Calculated properties

[r2SCAN meta-GGA] Cu-site Zr at the symmetric tilt grain boundary with (112) boundary plane and [1-10] tilt axis in θ-CuAl2, most stable site, one solute atom per 0.83 nm²: shortest Zr-Cu distance from the solute = 2.62 Å, shortest Zr-Al distance from the solute = 2.70 Å, Voronoi volume of the Zr solute = 16.4 Å³